Simulation summary

transition-state theory with Eckart tunneling on ωB97M-V//ωB97X-D3(BJ) predicts that the reaction Ti(CH3)Cl3(g) + SiH4(g) → Ti(SiH3)(CH3)Cl2(g) + HCl(g) (remark: not checked against measurements) has a log10 of the per-collision reaction probability at 100 °C in the high-pressure limit of -30.8, a log10 of the per-collision reaction probability at 200 °C in the high-pressure limit of -25.0, a log10 of the per-collision reaction probability at 300 °C in the high-pressure limit of -21.3 and a log10 of the per-collision reaction probability at 400 °C in the high-pressure limit of -18.6.

transition-state theory with Eckart tunneling on ωB97M-V//ωB97X-D3(BJ) gives the ligand redistribution NbI5(g) + Si2H6(g) → NbHI4(g) + SiH3SiH2I(g) (remark: not checked against measurements) a log10 of the per-collision reaction probability at 100 °C in the high-pressure limit of -12.8, a log10 of the per-collision reaction probability at 200 °C in the high-pressure limit of -11.3, a log10 of the per-collision reaction probability at 300 °C in the high-pressure limit of -10.3 and a log10 of the per-collision reaction probability at 400 °C in the high-pressure limit of -9.6.

transition-state theory with Eckart tunneling on ωB97M-V//ωB97X-D3(BJ) gives the gas-phase silylation Ni(CH2CHCH2)Cp + SiH4 → Ni(CH2CHCH2)(SiH3) + CpH (remark: not checked against measurements; part of the path wasn't followed, so the barrier may be higher) a log10 of the per-collision reaction probability at 100 °C in the high-pressure limit of -21.3, a log10 of the per-collision reaction probability at 200 °C in the high-pressure limit of -17.6, a log10 of the per-collision reaction probability at 300 °C in the high-pressure limit of -15.2 and a log10 of the per-collision reaction probability at 400 °C in the high-pressure limit of -13.5.

transition-state theory with Eckart tunneling on ωB97M-V//ωB97X-D3(BJ) gives the reaction NbF5(g) + SiH2Cl2(g) → Nb(SiHCl2)F4(g) + HF(g) (remark: not checked against measurements) a log10 of the per-collision reaction probability at 100 °C in the high-pressure limit of -29.2, a log10 of the per-collision reaction probability at 200 °C in the high-pressure limit of -24.1, a log10 of the per-collision reaction probability at 300 °C in the high-pressure limit of -20.7 and a log10 of the per-collision reaction probability at 400 °C in the high-pressure limit of -18.3.

transition-state theory on r²SCAN+rVV10 predicts that the reaction Ru(PhEt)(Et-chd) → Ru(PhEt)* + Et-chd (with further changes of bonds; Ru(PhEt)(Et-chd) = (1-ethyl-1,4-cyclohexadiene)(ethylbenzene)ruthenium) on a-SiO2 with an OH site density of 4.1 sites/nm² (cell footprint 1.45 nm², gas pressure set to 10 Pa) (remark: this method missed its lab check on sticking probabilities; a higher saddle may lie on the way; a lower path may exist; one patch of a glass that a learned potential made; other bonds change too; the products lie above the transition state; the slab has a lower form) has a log10 of the reaction probability at 250 °C of -9.0.

transition-state theory with Eckart tunneling on ωB97M-V//ωB97X-D3(BJ) predicts that the gas-phase ligand exchange Ir(MeCp)(cod) + AlH3 → IrH(cod) + AlH2(MeCp) (cod: 1,5-cyclooctadiene) (remark: not checked against measurements; in ωB97M-V at 300 °C it's limited by the products' separation, so only an upper bound; one step's saddle wasn't found in DFT) has a log10 of the per-collision reaction probability at 100 °C in the high-pressure limit of -18.4, a log10 of the per-collision reaction probability at 200 °C in the high-pressure limit of -13.9, a log10 of the per-collision reaction probability at 300 °C in the high-pressure limit of -11.0 and a log10 of the per-collision reaction probability at 400 °C in the high-pressure limit of -8.9.

transition-state theory on optB88-vdW//r²SCAN+rVV10 gives the reaction O-H* + Si(nPr)(OMe)3 → O-Si(nPr)(OMe)2* + MeOH (Si(nPr)(OMe)3 = trimethoxy(propyl)silane) on amorphous WO3 with 4.1 OH per nm² (a model of tungsten's native oxide) (1.46 nm² cell, gas at 10 Pa) (remark: r2SCAN+rVV10 missed its lab check on sticking probabilities; a higher saddle may lie on the way; an upper limit; no saddle was found; one patch of a glass that a learned potential made) a log10 of the reaction probability at 250 °C of 0.0.

transition-state theory with Eckart tunneling on ωB97M-V//ωB97X-D3(BJ) predicts that the reaction SiHCl3(g) + SiH4(g) → SiH3SiCl3(g) + H2(g) (remark: not checked against measurements) has a log10 of the per-collision reaction probability at 100 °C in the high-pressure limit of -44.7, a log10 of the per-collision reaction probability at 200 °C in the high-pressure limit of -36.3, a log10 of the per-collision reaction probability at 300 °C in the high-pressure limit of -30.6 and a log10 of the per-collision reaction probability at 400 °C in the high-pressure limit of -26.7.

transition-state theory with Eckart tunneling on ωB97M-V//ωB97X-D3(BJ) gives the gas-phase reaction Mo(CO)5 + HOSiH2OSiH2OH → MoH(OSiH2OSiH2OH)(CO)5 (second reactant: a molecular model of a pair of neighbouring silanols; surface modeled: silica) (remark: not checked against measurements; a proton relay through the neighboring OH wasn't searched, and can be far lower) a log10 of the per-collision reaction probability at 100 °C in the high-pressure limit of -15.1, a log10 of the per-collision reaction probability at 200 °C in the high-pressure limit of -13.3, a log10 of the per-collision reaction probability at 300 °C in the high-pressure limit of -12.0 and a log10 of the per-collision reaction probability at 400 °C in the high-pressure limit of -11.2.

transition-state theory with Eckart tunneling on ωB97M-V//ωB97X-D3(BJ) gives the abstraction reaction SiHCl3 + Cl → SiCl3 + HCl in the gas phase (remark: overstated, as the saddle lies below the reactants) a log10 of the per-collision reaction probability at 100 °C in the high-pressure limit of -1.7, a log10 of the per-collision reaction probability at 200 °C in the high-pressure limit of -1.8, a log10 of the per-collision reaction probability at 300 °C in the high-pressure limit of -1.8 and a log10 of the per-collision reaction probability at 400 °C in the high-pressure limit of -1.9.

transition-state theory on optB88-vdW//r²SCAN+rVV10 predicts that the reaction [C2H5O]* + MoOCl4 → Cl* + [C2H5O]MoOCl3 at a full inhibitor layer of ethanol (bound by EtOH → C2H5O* + ½ H2; 6.7 per nm²) on clean W(110) (cell footprint 1.48 nm², gas pressure set to 10 Pa) (remark: not checked against measurements; a lower path may exist; each molecule is taken to wait as the bound ion; with estimated vibrations) has a log10 of the reaction probability at 400 °C of 0.0.

transition-state theory on rev-vdW-DF2//r²SCAN+rVV10 gives the reaction O-H* + MoO2Cl2 → O-MoO2Cl* + HCl at a full inhibitor layer of aniline (bound by aniline + OH* → C6H6N* + H2O; 2.7 per nm²), less one molecule per cell, on amorphous MoO3 with 4.1 OH/nm² (model of the native oxide on Mo) (cell footprint 1.46 nm², gas pressure set to 10 Pa) (remark: not checked against measurements; from a constrained structure, not a true saddle; one patch of a glass that a learned potential made; with estimated vibrations) a log10 of the reaction probability at 400 °C of -4.0.

transition-state theory with Eckart tunneling on ωB97M-V//ωB97X-D3(BJ) predicts that the gas-phase reaction WF6 + N2H4 → W(NH2NH)F5 + HF (remark: this method missed its lab check on rates) has a log10 of the per-collision reaction probability at 100 °C in the high-pressure limit of -15.5, a log10 of the per-collision reaction probability at 200 °C in the high-pressure limit of -13.2, a log10 of the per-collision reaction probability at 300 °C in the high-pressure limit of -11.7 and a log10 of the per-collision reaction probability at 400 °C in the high-pressure limit of -10.6.

transition-state theory on r²SCAN+rVV10 gives the reaction Mo(C6H6)2 → Mo(C6H6)* + C6H6 at a full inhibitor layer of (dimethylamino)trimethylsilane (bound by SiMe3(NMe2) + H* → SiC3H9* + C2H7N; 2.7 per nm²), less one molecule per cell, on a-Al2O3 with an OH site density of 7.2 sites/nm² (cell footprint 1.11 nm², gas pressure set to 10 Pa) (remark: not checked against measurements; a structure isn't fully relaxed; from a constrained structure, not a true saddle; one patch of a glass that a learned potential made; the slab has a lower form; the true top may be higher; with estimated vibrations) a log10 of the reaction probability at 250 °C of -13.8.

transition-state theory with Eckart tunneling on ωB97M-V//ωB97X-D3(BJ) gives the gas-phase silylation CuI + SiH4 → Cu(SiH3) + HI (remark: not checked against measurements) a log10 of the per-collision reaction probability at 100 °C in the high-pressure limit of -15.7, a log10 of the per-collision reaction probability at 200 °C in the high-pressure limit of -12.9, a log10 of the per-collision reaction probability at 300 °C in the high-pressure limit of -11.0 and a log10 of the per-collision reaction probability at 400 °C in the high-pressure limit of -9.7.

transition-state theory on rev-vdW-DF2//r²SCAN+rVV10 predicts that the reaction MoOCl4 → MoOCl3* + Cl* on clean Ta(110) (cell footprint 1.23 nm², gas pressure set to 10 Pa) (remark: this method missed its lab check on sticking probabilities; a lower, reacted state exists; an upper limit; no saddle was found) has a log10 of the reaction probability at 250 °C of 0.0.

transition-state theory with Eckart tunneling on ωB97M-V//ωB97X-D3(BJ) predicts that the gas-phase reaction Hf(CH3)2Cp2 + HOSiH2OSiH2OH → Hf(OSiH2OSiH2OH)(CH3)2Cp + CpH (second reactant: a molecular model of a pair of neighbouring silanols; surface modeled: silica) (remark: not checked against measurements; a proton relay through the neighboring OH wasn't searched, and can be far lower; another of the model's groups binds in the highest saddle, which may lie too low; part of the path wasn't followed, so the barrier may be higher) has a log10 of the per-collision reaction probability at 100 °C in the high-pressure limit of -14.0, a log10 of the per-collision reaction probability at 200 °C in the high-pressure limit of -12.7, a log10 of the per-collision reaction probability at 300 °C in the high-pressure limit of -11.9 and a log10 of the per-collision reaction probability at 400 °C in the high-pressure limit of -11.2.

transition-state theory with Eckart tunneling on ωB97M-V//ωB97X-D3(BJ) gives the gas-phase ligand exchange TiBr4 + Si2H6 → TiHBr3 + SiH3SiH2Br (remark: not checked against measurements) a log10 of the per-collision reaction probability at 100 °C in the high-pressure limit of -20.6, a log10 of the per-collision reaction probability at 200 °C in the high-pressure limit of -17.1, a log10 of the per-collision reaction probability at 300 °C in the high-pressure limit of -14.9 and a log10 of the per-collision reaction probability at 400 °C in the high-pressure limit of -13.3.

transition-state theory with Eckart tunneling on ωB97M-V//ωB97X-D3(BJ) gives the ligand redistribution TaCl5(g) + SiH2Cl2(g) → TaHCl4(g) + SiHCl3(g) (remark: not checked against measurements) a log10 of the per-collision reaction probability at 100 °C in the high-pressure limit of -15.3, a log10 of the per-collision reaction probability at 200 °C in the high-pressure limit of -13.2, a log10 of the per-collision reaction probability at 300 °C in the high-pressure limit of -11.9 and a log10 of the per-collision reaction probability at 400 °C in the high-pressure limit of -10.9.

transition-state theory with Eckart tunneling on ωB97M-V//ωB97X-D3(BJ) gives the gas-phase reaction HfCl4 + Si(OOH)(OSiH3)3 → Hf(OOSi(OSiH3)3)Cl3 + HCl (second reactant: a molecular model of a hydroperoxide; surface modeled: silica) (remark: not checked against measurements; another of the model's groups binds in the highest saddle, which may lie too low; overstated, as the saddle lies below the reactants) a log10 of the per-collision reaction probability at 100 °C in the high-pressure limit of -3.1, a log10 of the per-collision reaction probability at 200 °C in the high-pressure limit of -3.9, a log10 of the per-collision reaction probability at 300 °C in the high-pressure limit of -4.4 and a log10 of the per-collision reaction probability at 400 °C in the high-pressure limit of -4.7.

transition-state theory with Eckart tunneling on ωB97M-V//ωB97X-D3(BJ) predicts that the gas-phase ligand exchange SiH(N(CH3)2)3 + AlH3 → SiH2(N(CH3)2)2 + AlH2(N(CH3)2) (remark: not checked against measurements; overstated, as the saddle lies below the reactants) has a log10 of the per-collision reaction probability at 100 °C in the high-pressure limit of 0.0, a log10 of the per-collision reaction probability at 200 °C in the high-pressure limit of -0.5, a log10 of the per-collision reaction probability at 300 °C in the high-pressure limit of -1.3 and a log10 of the per-collision reaction probability at 400 °C in the high-pressure limit of -1.9.

transition-state theory with Eckart tunneling on ωB97M-V//ωB97X-D3(BJ) predicts that the gas-phase silylation Rh(acac)(cod) + Si2H6 → Rh(SiH3)(cod) + SiH3OC(CH3)(CHC(CH3)(O)) (acac: acetylacetonate, cod: 1,5-cyclooctadiene) (remark: not checked against measurements; a far lower saddle may exist) has a log10 of the per-collision reaction probability at 100 °C in the high-pressure limit of -12.4, a log10 of the per-collision reaction probability at 200 °C in the high-pressure limit of -11.0, a log10 of the per-collision reaction probability at 300 °C in the high-pressure limit of -10.1 and a log10 of the per-collision reaction probability at 400 °C in the high-pressure limit of -9.4.

transition-state theory with Eckart tunneling on ωB97M-V//ωB97X-D3(BJ) gives the vapor-phase conversion of MoCl5 to Mo(CH3CH(CH3)O)Cl4 by protonolysis with CH3CH(CH3)OH (byproduct HCl) (remark: this method missed its lab check on rates) a log10 of the per-collision reaction probability at 100 °C in the high-pressure limit of -5.3, a log10 of the per-collision reaction probability at 200 °C in the high-pressure limit of -5.5, a log10 of the per-collision reaction probability at 300 °C in the high-pressure limit of -5.7 and a log10 of the per-collision reaction probability at 400 °C in the high-pressure limit of -5.7.

transition-state theory with Eckart tunneling on ωB97M-V//ωB97X-D3(BJ) gives the gas-phase ligand exchange MoOCl4 + SiH(CH3)3 → MoH(O)Cl3 + SiCl(CH3)3 (remark: not checked against measurements) a log10 of the per-collision reaction probability at 100 °C in the high-pressure limit of -11.6, a log10 of the per-collision reaction probability at 200 °C in the high-pressure limit of -10.4, a log10 of the per-collision reaction probability at 300 °C in the high-pressure limit of -9.5 and a log10 of the per-collision reaction probability at 400 °C in the high-pressure limit of -8.9.

transition-state theory on rev-vdW-DF2//r²SCAN+rVV10 predicts that the reaction O-H* + ZrCp(NMe2)3 → O-Zr(C5H5)(NMe2)2* + HNMe2 (ZrCp(NMe2)3 = (cyclopentadienyl)tris(dimethylamido)zirconium) on a-HfO2 with an OH site density of 6.7 sites/nm² (cell footprint 1.19 nm², gas pressure set to 10 Pa) (remark: this method missed its lab check on sticking probabilities; an upper limit; no saddle was found; one patch of a glass that a learned potential made) has a log10 of the reaction probability at 250 °C of 0.0.

transition-state theory with Eckart tunneling on ωB97M-V//ωB97X-D3(BJ) gives the reaction InF3(g) + SiH4(g) → In(SiH3)F2(g) + HF(g) (remark: not checked against measurements) a log10 of the per-collision reaction probability at 100 °C in the high-pressure limit of -15.1, a log10 of the per-collision reaction probability at 200 °C in the high-pressure limit of -12.6, a log10 of the per-collision reaction probability at 300 °C in the high-pressure limit of -10.9 and a log10 of the per-collision reaction probability at 400 °C in the high-pressure limit of -9.7.

transition-state theory with Eckart tunneling on ωB97M-V//ωB97X-D3(BJ) predicts that the gas-phase oxidative addition Ir(acac)(cod) + HCl → IrH(acac)(cod)Cl (acac: acetylacetonate, cod: 1,5-cyclooctadiene) (remark: this method missed its lab check on rates; may be far slower at low pressure) has a log10 of the per-collision reaction probability at 100 °C in the high-pressure limit of -9.4, a log10 of the per-collision reaction probability at 200 °C in the high-pressure limit of -8.4, a log10 of the per-collision reaction probability at 300 °C in the high-pressure limit of -7.6 and a log10 of the per-collision reaction probability at 400 °C in the high-pressure limit of -7.1.

transition-state theory on optB88-vdW//r²SCAN+rVV10 predicts that the reaction [C4H9S]* + MoCl5 → Cl* + [C4H9S]MoCl4 at a full inhibitor layer of butanethiol (bound by BuSH → C4H9S* + H*; 5.1 per nm²), less one molecule per cell, on bare C54-TiSi2(001) (1.57 nm² cell, gas at 10 Pa) (remark: not checked against measurements; no saddle was found; the products lie above the transition state; the slab has a lower form; with estimated vibrations) has a log10 of the reaction probability at 400 °C of -2.1.

transition-state theory on optB88-vdW//r²SCAN+rVV10 gives the reaction HfCp2Cl2 → Hf(C5H5)2Cl* + Cl* (HfCp2Cl2 = dichlorobis(cyclopentadienyl)hafnium) on clean Mo(110) (cell footprint 1.12 nm², gas pressure set to 10 Pa) (remark: r2SCAN+rVV10 missed its lab check on sticking probabilities; an upper limit; no saddle was found; with estimated vibrations) a log10 of the reaction probability at 250 °C of 0.0.

transition-state theory with Eckart tunneling on ωB97M-V//ωB97X-D3(BJ) predicts that the ligand redistribution AlF3(g) + Zn(C2H5)2(g) → Al(C2H5)F2(g) + Zn(C2H5)F(g) (remark: not checked against measurements; in ωB97M-V at 300 °C it's limited by the products' separation, so only an upper bound; part of the path wasn't followed, so the barrier may be higher; overstated, as the saddle lies below the reactants; the pair may be trapped as a complex) has a log10 of the per-collision reaction probability at 100 °C in the high-pressure limit of -6.1, a log10 of the per-collision reaction probability at 200 °C in the high-pressure limit of -4.6, a log10 of the per-collision reaction probability at 300 °C in the high-pressure limit of -3.7 and a log10 of the per-collision reaction probability at 400 °C in the high-pressure limit of -3.1.

transition-state theory with Eckart tunneling on ωB97M-V//ωB97X-D3(BJ) predicts that the gas-phase reaction SiH(CH3)3 + HCOOH → SiH(CH3)2(OCHO) + CH4 (remark: this method missed its lab check on rates) has a log10 of the per-collision reaction probability at 100 °C in the high-pressure limit of -27.3, a log10 of the per-collision reaction probability at 200 °C in the high-pressure limit of -22.8, a log10 of the per-collision reaction probability at 300 °C in the high-pressure limit of -19.8 and a log10 of the per-collision reaction probability at 400 °C in the high-pressure limit of -17.6.

transition-state theory with Eckart tunneling on ωB97M-V//ωB97X-D3(BJ) predicts that the oxidative addition reaction Ir(CH2CHCH2)(CO)2 + SiH2Cl2 → Ir(CH2CHCH2)(SiH2Cl)Cl(CO)2 in the gas phase (remark: this method missed its lab check on rates; may be far slower at low pressure) has a log10 of the per-collision reaction probability at 100 °C in the high-pressure limit of -14.7, a log10 of the per-collision reaction probability at 200 °C in the high-pressure limit of -12.9, a log10 of the per-collision reaction probability at 300 °C in the high-pressure limit of -11.7 and a log10 of the per-collision reaction probability at 400 °C in the high-pressure limit of -10.9.